Relaxed structures from a DFT study of H at the Σ11 (332)[1-10] symmetric tilt grain boundary in fcc Cu

They can include metastable forms and reference structures, such as a clean host or a free molecule. Learned potentials proposed many of the starting structures, and made any amorphous part.

A slab (Cu248H), relaxed in r2SCAN with the first 40 atoms held:
249
Lattice="10.1135 0 0 5.0567 11.8591 0 0 0 36.2" pbc="T T F"
Cu 3.795 3.041 16.538
Cu 6.323 3.041 16.538
Cu 8.852 3.041 16.538
Cu 11.379 3.041 16.538
Cu 2.531 0.816 16.65
Cu 5.059 0.816 16.65
Cu 7.587 0.816 16.65
Cu 10.115 0.816 16.65
Cu 6.323 10.397 17.02
Cu 8.852 10.397 17.02
Cu 11.379 10.397 17.02
Cu 13.908 10.397 17.02
Cu 3.795 6.149 17.54
Cu 6.323 6.149 17.54
Cu 8.852 6.149 17.54
Cu 11.379 6.149 17.54
Cu 5.059 8.313 17.496
Cu 7.587 8.313 17.496
Cu 10.115 8.313 17.496
Cu 12.644 8.313 17.496
Cu 1.266 0.22 18.663
Cu 3.795 0.22 18.663
Cu 6.323 0.22 18.663
Cu 8.852 0.22 18.663
Cu 2.531 2.384 18.707
Cu 5.059 2.384 18.707
Cu 7.587 2.384 18.707
Cu 10.115 2.384 18.707
Cu 3.795 4.467 19.183
Cu 6.323 4.467 19.183
Cu 8.852 4.467 19.183
Cu 11.379 4.467 19.183
Cu 5.059 6.745 19.553
Cu 7.587 6.745 19.553
Cu 10.115 6.745 19.553
Cu 12.644 6.745 19.553
Cu 6.323 8.971 19.665
Cu 8.852 8.971 19.665
Cu 11.379 8.971 19.665
Cu 13.908 8.971 19.665
Cu 6.319 11.564 6.494
Cu 8.847 11.564 6.494
Cu 11.376 11.565 6.494
Cu 13.904 11.564 6.494
Cu 5.055 9.449 6.796
Cu 7.583 9.449 6.796
Cu 10.112 9.449 6.795
Cu 12.64 9.449 6.796
Cu 3.791 7.312 7.146
Cu 6.319 7.312 7.146
Cu 8.848 7.312 7.146
Cu 11.376 7.312 7.146
Cu 2.527 5.166 7.498
Cu 5.055 5.166 7.498
Cu 7.583 5.166 7.498
Cu 10.112 5.166 7.498
Cu 3.792 3.021 7.849
Cu 6.32 3.021 7.849
Cu 8.848 3.021 7.849
Cu 11.377 3.021 7.849
Cu 2.527 0.907 8.237
Cu 5.055 0.907 8.237
Cu 7.584 0.907 8.238
Cu 10.112 0.907 8.238
Cu 6.32 10.575 8.7
Cu 8.849 10.575 8.7
Cu 11.377 10.575 8.7
Cu 13.906 10.575 8.7
Cu 5.057 8.392 9.038
Cu 7.585 8.392 9.038
Cu 10.114 8.392 9.037
Cu 12.642 8.392 9.037
Cu 3.792 6.22 9.392
Cu 6.321 6.22 9.392
Cu 8.849 6.22 9.392
Cu 11.377 6.22 9.392
Cu 2.53 4.053 9.754
Cu 5.058 4.053 9.754
Cu 7.586 4.053 9.754
Cu 10.114 4.053 9.754
Cu 1.266 1.912 10.167
Cu 3.794 1.912 10.166
Cu 6.323 1.912 10.166
Cu 8.851 1.912 10.167
Cu 12.645 11.65 10.59
Cu 5.06 11.65 10.591
Cu 7.588 11.65 10.59
Cu 10.116 11.65 10.59
Cu 6.324 9.475 10.936
Cu 8.852 9.475 10.935
Cu 11.381 9.475 10.935
Cu 13.909 9.475 10.936
Cu 5.06 7.299 11.287
Cu 7.588 7.299 11.287
Cu 10.116 7.299 11.286
Cu 12.645 7.299 11.287
Cu 3.795 5.126 11.654
Cu 6.324 5.126 11.654
Cu 8.852 5.126 11.654
Cu 11.381 5.126 11.654
Cu 2.53 2.976 12.062
Cu 5.058 2.976 12.062
Cu 7.586 2.976 12.062
Cu 10.115 2.976 12.062
Cu 1.264 0.862 12.523
Cu 3.792 0.862 12.523
Cu 6.321 0.862 12.522
Cu 8.849 0.862 12.523
Cu 10.113 10.547 12.85
Cu 5.056 10.547 12.851
Cu 7.585 10.547 12.85
Cu 12.641 10.547 12.85
Cu 3.791 8.379 13.187
Cu 6.32 8.379 13.187
Cu 8.848 8.379 13.187
Cu 11.376 8.379 13.187
Cu 5.056 6.207 13.545
Cu 7.585 6.208 13.545
Cu 10.113 6.208 13.544
Cu 12.641 6.208 13.545
Cu 3.793 4.03 13.945
Cu 6.321 4.03 13.945
Cu 8.85 4.03 13.945
Cu 11.378 4.03 13.945
Cu 2.529 1.956 14.467
Cu 5.058 1.956 14.467
Cu 7.586 1.956 14.468
Cu 10.114 1.956 14.467
Cu 6.323 11.606 14.767
Cu 8.851 11.606 14.766
Cu 11.379 11.606 14.766
Cu 13.907 11.606 14.767
Cu 5.058 9.428 15.109
Cu 7.587 9.428 15.109
Cu 10.115 9.428 15.109
Cu 12.643 9.428 15.109
Cu 3.795 7.3 15.439
Cu 6.323 7.3 15.439
Cu 8.852 7.301 15.439
Cu 11.379 7.301 15.44
Cu 2.53 5.069 15.775
Cu 5.059 5.069 15.775
Cu 7.587 5.069 15.775
Cu 10.116 5.069 15.775
Cu 5.059 11.002 20.433
Cu 7.587 10.999 20.43
Cu 10.116 10.998 20.426
Cu 12.645 10.999 20.43
Cu 1.267 1.369 20.765
Cu 3.795 1.371 20.765
Cu 6.324 1.371 20.765
Cu 8.852 1.37 20.764
Cu 2.53 3.497 21.093
Cu 5.059 3.498 21.096
Cu 7.587 3.497 21.093
Cu 10.115 3.498 21.094
Cu 3.796 5.677 21.437
Cu 6.322 5.677 21.437
Cu 8.852 5.677 21.435
Cu 11.38 5.677 21.435
Cu 5.059 7.89 21.733
Cu 7.586 7.888 21.735
Cu 10.115 7.888 21.734
Cu 12.645 7.888 21.735
Cu 6.321 9.963 22.261
Cu 8.851 9.962 22.259
Cu 11.379 9.962 22.258
Cu 13.909 9.962 22.261
Cu 2.529 0.28 22.662
Cu 5.057 0.278 22.658
Cu 7.586 0.28 22.662
Cu 10.114 0.283 22.671
Cu 1.264 2.449 23.015
Cu 8.85 2.449 23.015
Cu 3.791 2.45 23.019
Cu 6.322 2.45 23.019
Cu 2.529 4.619 23.349
Cu 7.587 4.619 23.349
Cu 5.058 4.619 23.357
Cu 10.115 4.619 23.351
Cu 3.797 6.795 23.678
Cu 6.32 6.795 23.678
Cu 8.851 6.795 23.676
Cu 11.38 6.795 23.676
Cu 5.059 8.907 24.149
Cu 7.586 8.909 24.139
Cu 10.116 8.909 24.14
Cu 12.647 8.909 24.14
Cu 6.325 11.059 24.555
Cu 8.854 11.058 24.552
Cu 11.383 11.058 24.552
Cu 13.911 11.059 24.555
Cu 2.531 1.372 24.921
Cu 5.061 1.371 24.917
Cu 7.591 1.372 24.921
Cu 10.118 1.382 24.939
Cu 3.794 3.548 25.269
Cu 6.329 3.548 25.269
Cu 8.855 3.546 25.264
Cu 11.381 3.546 25.264
Cu 2.535 5.725 25.604
Cu 5.062 5.724 25.617
Cu 7.587 5.725 25.604
Cu 10.118 5.723 25.606
Cu 3.792 7.841 26.044
Cu 6.329 7.84 26.044
Cu 8.849 7.844 26.03
Cu 11.385 7.844 26.03
Cu 5.06 9.984 26.455
Cu 7.589 9.983 26.452
Cu 10.116 9.982 26.451
Cu 12.644 9.983 26.452
Cu 1.264 0.295 26.816
Cu 3.794 0.293 26.812
Cu 6.323 0.293 26.812
Cu 8.853 0.295 26.816
Cu 2.527 2.466 27.166
Cu 5.059 2.466 27.167
Cu 7.591 2.466 27.165
Cu 10.116 2.494 27.21
Cu 3.793 4.652 27.502
Cu 6.324 4.652 27.503
Cu 8.848 4.656 27.494
Cu 11.383 4.656 27.494
Cu 10.114 6.84 27.942
Cu 5.058 6.841 27.963
Cu 7.6 6.825 27.982
Cu 12.629 6.825 27.982
Cu 6.324 8.949 28.357
Cu 8.851 8.946 28.355
Cu 11.379 8.946 28.356
Cu 13.905 8.949 28.356
Cu 5.058 11.096 28.709
Cu 7.584 11.097 28.705
Cu 10.114 11.091 28.705
Cu 12.644 11.097 28.705
Cu 1.264 1.39 29.063
Cu 3.796 1.379 29.056
Cu 6.32 1.379 29.055
Cu 8.852 1.39 29.063
Cu 2.546 3.517 29.392
Cu 5.058 3.521 29.41
Cu 7.569 3.517 29.391
Cu 10.114 3.529 29.487
Cu 3.794 5.637 29.707
Cu 6.32 5.638 29.708
Cu 8.852 5.639 29.745
Cu 11.377 5.638 29.745
H 10.113 4.89 30.634

A slab (Cu248H), relaxed in r2SCAN with the first 40 atoms held:
249
Lattice="10.1135 0 0 5.0567 11.8591 0 0 0 36.2" pbc="T T F"
Cu 3.795 3.041 16.538
Cu 6.323 3.041 16.538
Cu 8.852 3.041 16.538
Cu 11.379 3.041 16.538
Cu 2.531 0.816 16.65
Cu 5.059 0.816 16.65
Cu 7.587 0.816 16.65
Cu 10.115 0.816 16.65
Cu 6.323 10.397 17.02
Cu 8.852 10.397 17.02
Cu 11.379 10.397 17.02
Cu 13.908 10.397 17.02
Cu 3.795 6.149 17.54
Cu 6.323 6.149 17.54
Cu 8.852 6.149 17.54
Cu 11.379 6.149 17.54
Cu 5.059 8.313 17.496
Cu 7.587 8.313 17.496
Cu 10.115 8.313 17.496
Cu 12.644 8.313 17.496
Cu 1.266 0.22 18.663
Cu 3.795 0.22 18.663
Cu 6.323 0.22 18.663
Cu 8.852 0.22 18.663
Cu 2.531 2.384 18.707
Cu 5.059 2.384 18.707
Cu 7.587 2.384 18.707
Cu 10.115 2.384 18.707
Cu 3.795 4.467 19.183
Cu 6.323 4.467 19.183
Cu 8.852 4.467 19.183
Cu 11.379 4.467 19.183
Cu 5.059 6.745 19.553
Cu 7.587 6.745 19.553
Cu 10.115 6.745 19.553
Cu 12.644 6.745 19.553
Cu 6.323 8.971 19.665
Cu 8.852 8.971 19.665
Cu 11.379 8.971 19.665
Cu 13.908 8.971 19.665
H 11.378 5.718 6.398
Cu 6.32 11.573 6.5
Cu 8.852 11.565 6.499
Cu 11.377 11.568 6.496
Cu 13.903 11.565 6.498
Cu 10.116 9.45 6.799
Cu 12.638 9.45 6.8
Cu 5.059 9.456 6.796
Cu 7.583 9.456 6.796
Cu 3.813 7.324 7.147
Cu 6.321 7.311 7.147
Cu 8.828 7.324 7.146
Cu 11.377 7.296 7.1
Cu 2.52 5.16 7.449
Cu 10.121 5.159 7.45
Cu 5.056 5.163 7.504
Cu 7.585 5.163 7.504
Cu 3.793 3.021 7.856
Cu 6.321 3.018 7.851
Cu 8.849 3.021 7.854
Cu 11.378 2.993 7.855
Cu 2.533 0.899 8.246
Cu 5.057 0.906 8.242
Cu 7.585 0.905 8.241
Cu 10.109 0.9 8.246
Cu 6.322 10.573 8.703
Cu 8.851 10.572 8.704
Cu 11.378 10.574 8.702
Cu 13.906 10.572 8.704
Cu 5.057 8.39 9.039
Cu 7.588 8.39 9.039
Cu 10.123 8.378 9.026
Cu 12.635 8.379 9.027
Cu 3.78 6.214 9.379
Cu 6.322 6.22 9.395
Cu 8.863 6.214 9.378
Cu 11.379 6.224 9.425
Cu 2.526 4.061 9.738
Cu 10.119 4.06 9.738
Cu 5.058 4.053 9.756
Cu 7.588 4.053 9.756
Cu 1.267 1.912 10.17
Cu 3.796 1.911 10.172
Cu 6.324 1.913 10.168
Cu 8.852 1.911 10.171
Cu 5.061 11.649 10.594
Cu 7.588 11.649 10.595
Cu 10.118 11.647 10.591
Cu 12.645 11.648 10.591
Cu 6.325 9.471 10.935
Cu 8.857 9.47 10.932
Cu 11.381 9.472 10.935
Cu 13.906 9.47 10.932
Cu 5.056 7.294 11.283
Cu 7.593 7.294 11.282
Cu 10.113 7.301 11.293
Cu 12.649 7.301 11.293
Cu 3.796 5.125 11.653
Cu 6.325 5.126 11.652
Cu 8.854 5.125 11.652
Cu 11.381 5.121 11.661
Cu 2.531 2.979 12.058
Cu 5.058 2.977 12.064
Cu 7.589 2.977 12.063
Cu 10.115 2.979 12.057
Cu 1.265 0.863 12.525
Cu 3.793 0.86 12.525
Cu 6.322 0.861 12.522
Cu 8.85 0.86 12.525
Cu 5.056 10.544 12.849
Cu 7.586 10.544 12.849
Cu 10.114 10.546 12.852
Cu 12.643 10.546 12.851
Cu 3.794 8.379 13.19
Cu 6.321 8.375 13.182
Cu 8.847 8.38 13.19
Cu 11.377 8.379 13.189
Cu 5.058 6.207 13.544
Cu 7.586 6.207 13.544
Cu 10.114 6.207 13.546
Cu 12.642 6.207 13.547
Cu 3.793 4.03 13.946
Cu 6.322 4.031 13.943
Cu 8.852 4.03 13.946
Cu 11.379 4.028 13.947
Cu 2.53 1.956 14.466
Cu 5.058 1.956 14.467
Cu 7.587 1.956 14.467
Cu 10.115 1.956 14.465
Cu 6.323 11.604 14.765
Cu 8.851 11.605 14.768
Cu 11.38 11.606 14.767
Cu 13.909 11.605 14.768
Cu 5.06 9.427 15.109
Cu 7.586 9.427 15.109
Cu 10.115 9.427 15.11
Cu 12.644 9.427 15.11
Cu 3.797 7.3 15.439
Cu 6.324 7.3 15.439
Cu 8.852 7.3 15.439
Cu 11.381 7.301 15.44
Cu 2.53 5.069 15.777
Cu 5.059 5.069 15.775
Cu 7.587 5.069 15.775
Cu 10.116 5.069 15.777
Cu 5.06 10.999 20.428
Cu 7.588 10.999 20.428
Cu 10.116 10.999 20.428
Cu 12.645 10.999 20.427
Cu 1.268 1.372 20.764
Cu 3.796 1.372 20.764
Cu 6.324 1.371 20.763
Cu 8.853 1.372 20.764
Cu 2.531 3.499 21.094
Cu 5.059 3.499 21.094
Cu 7.588 3.499 21.094
Cu 10.116 3.498 21.094
Cu 3.796 5.677 21.437
Cu 6.324 5.677 21.436
Cu 8.852 5.677 21.437
Cu 11.381 5.677 21.437
Cu 5.059 7.887 21.735
Cu 7.588 7.887 21.735
Cu 10.116 7.887 21.735
Cu 12.644 7.887 21.735
Cu 6.323 9.96 22.259
Cu 8.851 9.96 22.258
Cu 11.38 9.96 22.258
Cu 13.908 9.96 22.258
Cu 2.53 0.279 22.658
Cu 5.058 0.279 22.658
Cu 7.586 0.279 22.658
Cu 10.115 0.279 22.658
Cu 6.322 2.45 23.015
Cu 1.265 2.45 23.016
Cu 3.794 2.45 23.016
Cu 8.85 2.45 23.016
Cu 2.53 4.619 23.353
Cu 5.059 4.619 23.353
Cu 7.587 4.618 23.353
Cu 10.116 4.618 23.353
Cu 3.796 6.793 23.68
Cu 6.324 6.792 23.68
Cu 8.852 6.793 23.68
Cu 11.381 6.793 23.68
Cu 5.061 8.907 24.141
Cu 7.59 8.907 24.141
Cu 10.118 8.907 24.141
Cu 12.646 8.907 24.141
Cu 6.327 11.057 24.549
Cu 8.855 11.057 24.549
Cu 11.384 11.057 24.549
Cu 13.912 11.057 24.549
Cu 2.535 1.37 24.916
Cu 5.063 1.37 24.916
Cu 7.591 1.37 24.916
Cu 10.12 1.37 24.916
Cu 3.799 3.547 25.268
Cu 6.328 3.546 25.267
Cu 8.856 3.546 25.267
Cu 11.384 3.546 25.268
Cu 2.535 5.722 25.613
Cu 5.064 5.722 25.612
Cu 7.592 5.722 25.612
Cu 10.12 5.722 25.612
Cu 3.798 7.843 26.036
Cu 6.327 7.843 26.036
Cu 8.855 7.843 26.037
Cu 11.383 7.843 26.037
Cu 5.062 9.984 26.449
Cu 7.59 9.984 26.449
Cu 10.119 9.984 26.449
Cu 12.647 9.984 26.449
Cu 1.269 0.292 26.811
Cu 3.797 0.292 26.811
Cu 6.325 0.292 26.811
Cu 8.854 0.292 26.811
Cu 2.534 2.464 27.165
Cu 5.062 2.463 27.165
Cu 7.59 2.463 27.165
Cu 10.119 2.464 27.165
Cu 3.797 4.648 27.503
Cu 6.326 4.647 27.502
Cu 8.854 4.647 27.503
Cu 11.382 4.648 27.503
Cu 5.061 6.838 27.965
Cu 7.589 6.838 27.965
Cu 10.117 6.838 27.966
Cu 12.646 6.838 27.965
Cu 6.325 8.953 28.354
Cu 8.853 8.953 28.354
Cu 11.382 8.953 28.354
Cu 13.91 8.953 28.354
Cu 5.06 11.097 28.705
Cu 7.589 11.097 28.705
Cu 10.117 11.097 28.705
Cu 12.645 11.097 28.705
Cu 1.268 1.384 29.057
Cu 3.796 1.384 29.057
Cu 6.325 1.384 29.057
Cu 8.853 1.384 29.057
Cu 2.532 3.521 29.407
Cu 5.06 3.521 29.407
Cu 7.589 3.521 29.407
Cu 10.117 3.521 29.407
Cu 3.796 5.636 29.709
Cu 6.324 5.636 29.708
Cu 8.853 5.636 29.709
Cu 11.381 5.636 29.709

A slab (Cu248H), relaxed in r2SCAN with the first 40 atoms held:
249
Lattice="10.1135 0 0 5.0567 11.8591 0 0 0 36.2" pbc="T T F"
Cu 3.795 3.041 16.538
Cu 6.323 3.041 16.538
Cu 8.852 3.041 16.538
Cu 11.379 3.041 16.538
Cu 2.531 0.816 16.65
Cu 5.059 0.816 16.65
Cu 7.587 0.816 16.65
Cu 10.115 0.816 16.65
Cu 6.323 10.397 17.02
Cu 8.852 10.397 17.02
Cu 11.379 10.397 17.02
Cu 13.908 10.397 17.02
Cu 3.795 6.149 17.54
Cu 6.323 6.149 17.54
Cu 8.852 6.149 17.54
Cu 11.379 6.149 17.54
Cu 5.059 8.313 17.496
Cu 7.587 8.313 17.496
Cu 10.115 8.313 17.496
Cu 12.644 8.313 17.496
Cu 1.266 0.22 18.663
Cu 3.795 0.22 18.663
Cu 6.323 0.22 18.663
Cu 8.852 0.22 18.663
Cu 2.531 2.384 18.707
Cu 5.059 2.384 18.707
Cu 7.587 2.384 18.707
Cu 10.115 2.384 18.707
Cu 3.795 4.467 19.183
Cu 6.323 4.467 19.183
Cu 8.852 4.467 19.183
Cu 11.379 4.467 19.183
Cu 5.059 6.745 19.553
Cu 7.587 6.745 19.553
Cu 10.115 6.745 19.553
Cu 12.644 6.745 19.553
Cu 6.323 8.971 19.665
Cu 8.852 8.971 19.665
Cu 11.379 8.971 19.665
Cu 13.908 8.971 19.665
H 11.377 8.588 5.935
Cu 6.32 11.567 6.492
Cu 8.847 11.566 6.497
Cu 11.377 11.596 6.504
Cu 13.907 11.566 6.497
Cu 10.115 9.441 6.746
Cu 12.639 9.441 6.747
Cu 5.057 9.45 6.799
Cu 7.584 9.45 6.799
Cu 6.321 7.308 7.146
Cu 11.377 7.304 7.093
Cu 3.811 7.301 7.16
Cu 8.831 7.302 7.16
Cu 2.528 5.161 7.5
Cu 5.058 5.155 7.501
Cu 7.582 5.156 7.501
Cu 10.112 5.161 7.5
Cu 11.378 3.016 7.849
Cu 3.791 3.016 7.851
Cu 6.321 3.011 7.851
Cu 8.85 3.016 7.852
Cu 2.526 0.903 8.242
Cu 5.053 0.9 8.246
Cu 7.589 0.9 8.246
Cu 10.115 0.903 8.242
Cu 6.321 10.576 8.701
Cu 8.868 10.556 8.682
Cu 11.378 10.577 8.709
Cu 13.889 10.556 8.682
Cu 5.058 8.392 9.038
Cu 7.586 8.392 9.038
Cu 10.114 8.393 9.044
Cu 12.644 8.393 9.045
Cu 3.79 6.217 9.393
Cu 6.321 6.218 9.393
Cu 8.852 6.218 9.393
Cu 11.378 6.236 9.363
Cu 2.529 4.05 9.756
Cu 10.116 4.05 9.755
Cu 5.058 4.05 9.756
Cu 7.587 4.051 9.756
Cu 1.267 1.91 10.171
Cu 3.794 1.908 10.168
Cu 6.323 1.908 10.169
Cu 8.852 1.908 10.169
Cu 5.054 11.642 10.581
Cu 7.595 11.642 10.581
Cu 10.115 11.648 10.596
Cu 12.647 11.648 10.596
Cu 6.324 9.472 10.933
Cu 8.851 9.475 10.939
Cu 11.381 9.473 10.939
Cu 13.911 9.475 10.939
Cu 5.058 7.298 11.285
Cu 7.59 7.298 11.285
Cu 10.118 7.296 11.29
Cu 12.645 7.296 11.29
Cu 11.381 5.132 11.641
Cu 3.795 5.126 11.653
Cu 6.324 5.124 11.655
Cu 8.854 5.126 11.653
Cu 2.531 2.975 12.063
Cu 5.058 2.975 12.062
Cu 7.587 2.975 12.062
Cu 10.115 2.975 12.063
Cu 1.264 0.856 12.514
Cu 3.792 0.861 12.526
Cu 6.322 0.861 12.526
Cu 8.852 0.861 12.526
Cu 5.059 10.546 12.851
Cu 7.584 10.547 12.851
Cu 10.113 10.546 12.852
Cu 12.642 10.546 12.852
Cu 3.792 8.378 13.189
Cu 6.32 8.377 13.185
Cu 8.849 8.378 13.188
Cu 11.377 8.378 13.188
Cu 5.056 6.207 13.544
Cu 7.585 6.207 13.544
Cu 10.114 6.206 13.547
Cu 12.641 6.207 13.548
Cu 3.794 4.03 13.944
Cu 6.322 4.028 13.946
Cu 8.85 4.031 13.944
Cu 11.379 4.033 13.937
Cu 2.528 1.956 14.466
Cu 5.057 1.957 14.468
Cu 7.587 1.956 14.469
Cu 10.117 1.956 14.466
Cu 6.323 11.607 14.767
Cu 8.851 11.605 14.767
Cu 11.38 11.605 14.768
Cu 13.909 11.605 14.767
Cu 5.06 9.427 15.109
Cu 7.586 9.427 15.109
Cu 10.115 9.427 15.11
Cu 12.644 9.427 15.11
Cu 3.796 7.3 15.44
Cu 6.324 7.3 15.438
Cu 8.851 7.3 15.44
Cu 11.38 7.301 15.44
Cu 2.53 5.067 15.776
Cu 5.059 5.069 15.774
Cu 7.587 5.069 15.774
Cu 10.116 5.066 15.776
Cu 5.059 10.998 20.428
Cu 7.588 10.999 20.427
Cu 10.116 10.998 20.428
Cu 12.644 10.998 20.427
Cu 1.267 1.371 20.763
Cu 3.795 1.371 20.764
Cu 6.324 1.371 20.763
Cu 8.852 1.371 20.764
Cu 2.53 3.498 21.094
Cu 5.058 3.498 21.094
Cu 7.587 3.498 21.094
Cu 10.115 3.498 21.094
Cu 3.795 5.676 21.437
Cu 6.323 5.676 21.437
Cu 8.852 5.676 21.436
Cu 11.38 5.676 21.436
Cu 5.058 7.885 21.736
Cu 7.587 7.886 21.736
Cu 10.115 7.886 21.735
Cu 12.644 7.886 21.736
Cu 6.322 9.959 22.258
Cu 8.851 9.959 22.258
Cu 11.379 9.959 22.258
Cu 13.907 9.959 22.258
Cu 2.528 0.277 22.657
Cu 5.057 0.278 22.657
Cu 7.586 0.278 22.657
Cu 10.114 0.278 22.658
Cu 1.264 2.449 23.016
Cu 3.792 2.449 23.016
Cu 6.321 2.449 23.015
Cu 8.849 2.449 23.016
Cu 2.529 4.617 23.353
Cu 5.058 4.617 23.352
Cu 7.586 4.617 23.352
Cu 10.114 4.617 23.353
Cu 3.794 6.791 23.68
Cu 6.322 6.791 23.68
Cu 8.851 6.791 23.68
Cu 11.379 6.791 23.68
Cu 5.059 8.905 24.141
Cu 7.588 8.905 24.14
Cu 10.116 8.905 24.14
Cu 12.645 8.905 24.141
Cu 6.325 11.055 24.549
Cu 8.854 11.055 24.549
Cu 11.382 11.055 24.548
Cu 13.911 11.055 24.549
Cu 2.533 1.368 24.916
Cu 5.061 1.368 24.916
Cu 7.59 1.368 24.916
Cu 10.118 1.368 24.916
Cu 3.797 3.545 25.267
Cu 6.325 3.544 25.267
Cu 8.854 3.544 25.268
Cu 11.382 3.544 25.267
Cu 2.533 5.72 25.613
Cu 5.061 5.72 25.613
Cu 7.59 5.72 25.613
Cu 10.118 5.72 25.613
Cu 3.796 7.84 26.036
Cu 6.324 7.841 26.036
Cu 8.853 7.84 26.036
Cu 11.381 7.84 26.036
Cu 5.059 9.982 26.449
Cu 7.588 9.982 26.448
Cu 10.116 9.982 26.448
Cu 12.645 9.982 26.448
Cu 1.266 0.289 26.811
Cu 3.794 0.289 26.811
Cu 6.323 0.289 26.81
Cu 8.851 0.289 26.811
Cu 2.531 2.461 27.165
Cu 5.059 2.461 27.165
Cu 7.587 2.461 27.165
Cu 10.116 2.461 27.165
Cu 3.794 4.645 27.503
Cu 6.322 4.645 27.503
Cu 8.851 4.645 27.503
Cu 11.379 4.645 27.503
Cu 5.058 6.835 27.965
Cu 7.586 6.835 27.965
Cu 10.114 6.835 27.965
Cu 12.643 6.835 27.965
Cu 6.322 8.95 28.354
Cu 8.85 8.95 28.353
Cu 11.379 8.95 28.353
Cu 13.907 8.95 28.354
Cu 5.057 11.094 28.705
Cu 7.586 11.094 28.704
Cu 10.114 11.094 28.704
Cu 12.642 11.094 28.704
Cu 1.265 1.381 29.057
Cu 3.793 1.381 29.057
Cu 6.321 1.381 29.057
Cu 8.85 1.381 29.057
Cu 2.529 3.518 29.407
Cu 5.057 3.518 29.407
Cu 7.585 3.518 29.407
Cu 10.114 3.518 29.407
Cu 3.793 5.633 29.709
Cu 6.321 5.633 29.709
Cu 8.849 5.633 29.709
Cu 11.378 5.633 29.709
